DFT results

Q: What does derived from HSE06, and from the study of doping limits (r2SCAN, against HSE06's band edges) give for Cu2MgAl3PS5 in P-4, tetragonal?
A: The span between the two doping limits is 0.54 eV.

Q: What does derived from HSE06, and from the study of doping limits (r2SCAN, against HSE06's band edges) give for orthorhombic MgSnN2?
A: The span between the two doping limits is 1.70 eV.

Task: estimate the derived from HSE06, and from the study of doping limits (r2SCAN+rVV10, against HSE06's band edges) result for Ga3AsS3 in Pc, monoclinic.
Answer: span between the two doping limits 1.39 eV

Task: estimate the derived from HSE06, and from the study of doping limits (r2SCAN, against HSE06's band edges) result for BaHgSe2 in Cmc2_1, orthorhombic.
Answer: span between the two doping limits 1.72 eV

Task: estimate the derived from HSE06, and from the study of doping limits (r2SCAN+rVV10, against HSE06's band edges) result for AgAl5S8 in F-43m, cubic.
Answer: span between the two doping limits 0.52 eV

Task: estimate the derived from HSE06, and from the study of doping limits (r2SCAN, against HSE06's band edges) result for MgCdPtO4 in P1, triclinic.
Answer: span between the two doping limits 0.64 eV

Task: estimate the derived from HSE06, and from the study of doping limits (r2SCAN+rVV10, against HSE06's band edges) result for Na4P2Se6 in P-1, triclinic.
Answer: span between the two doping limits 1.00 eV

Q: What does derived from HSE06, and from the study of doping limits (r2SCAN+rVV10, against HSE06's band edges) give for NaSiSe2 in P2/m, monoclinic?
A: The span between the two doping limits is 1.54 eV.

Q: What does derived from HSE06, and from the study of doping limits (r2SCAN+rVV10, against HSE06's band edges) give for CuMg2AlTe4 in Pc, monoclinic?
A: The span between the two doping limits is 0.78 eV.

Q: What does derived from HSE06, and from the study of doping limits (r2SCAN, against HSE06's band edges) give for LiAgZn4Al2O8 in Pc?
A: The span between the two doping limits is 0.58 eV.

Task: estimate the derived from HSE06, and from the study of doping limits (r2SCAN+rVV10, against HSE06's band edges) result for ZnAlPSe in P3m1.
Answer: span between the two doping limits 1.10 eV

Q: What does derived from HSE06, and from the study of doping limits (r2SCAN+rVV10, against HSE06's band edges) give for SrLaInS4 in Pnma, orthorhombic?
A: The span between the two doping limits is 0.86 eV.

Task: estimate the derived from HSE06, and from the study of doping limits (r2SCAN, against HSE06's band edges) result for Ca2Ag3SbO6 in C2/m, monoclinic.
Answer: span between the two doping limits 2.60 eV

Task: estimate the derived from HSE06, and from the study of doping limits (r2SCAN+rVV10, against HSE06's band edges) result for HgGaSbTe in R3m, rhombohedral.
Answer: span between the two doping limits 0.39 eV

Task: estimate the derived from HSE06, and from the study of doping limits (r2SCAN, against HSE06's band edges) result for ZnGaZrN3 in P6_3mc, hexagonal.
Answer: span between the two doping limits 0.74 eV

Task: estimate the derived from HSE06, and from the study of doping limits (r2SCAN, against HSE06's band edges) result for NaSi2P3 in C2/c.
Answer: span between the two doping limits 1.56 eV

Task: estimate the derived from HSE06, and from the study of doping limits (r2SCAN, against HSE06's band edges) result for K2PdC2 in P-3m1.
Answer: span between the two doping limits 1.99 eV

Q: What does derived from HSE06, and from the study of doping limits (r2SCAN, against HSE06's band edges) give for Mg5InGa6Al3Te20 in C2, monoclinic?
A: The span between the two doping limits is 0.77 eV.

Q: What does derived from HSE06, and from the study of doping limits (r2SCAN, against HSE06's band edges) give for AgZn6AlTe2S6 in Cm, monoclinic?
A: The span between the two doping limits is 0.65 eV.

Task: estimate the derived from HSE06, and from the study of doping limits (r2SCAN, against HSE06's band edges) result for Li3Ga2N3 in P3m1, trigonal.
Answer: span between the two doping limits 0.38 eV

Task: estimate the derived from HSE06, and from the study of doping limits (r2SCAN, against HSE06's band edges) result for CuP15 in P2_1/c, monoclinic.
Answer: span between the two doping limits 0.88 eV

Task: estimate the derived from HSE06, and from the study of doping limits (r2SCAN, against HSE06's band edges) result for CaMg9Si10As20 in P2_1, monoclinic.
Answer: span between the two doping limits 0.70 eV

Q: What does derived from HSE06, and from the study of doping limits (r2SCAN+rVV10, against HSE06's band edges) give for CuAl5Te4S4 in P1, triclinic?
A: The span between the two doping limits is 0.92 eV.

Q: What does derived from HSE06, and from the study of doping limits (r2SCAN, against HSE06's band edges) give for Mg3Zn5Pt4O16 in P2/m, monoclinic?
A: The span between the two doping limits is 1.33 eV.